Calculated properties

According to r²SCAN, orthorhombic Y6PtAg5 (space group Cmmm) has a ρλ along the worst axis of 15.7 ×10⁻¹⁶ Ω m².
At the r2SCAN+rVV10 level, triclinic C17H14ClFN2O (space group P-1) shows an electron density-of-states effective mass of 16 m0, a Nc at 300 K of 1.6e+21 cm⁻³, an energy separation between the two lowest conduction bands of 0.00 eV, a hole mass of 16 m0, a density of states effective mass of holes of 14 m0 and an effective density of states for holes at T = 300 K of 1.2e+21 cm⁻³.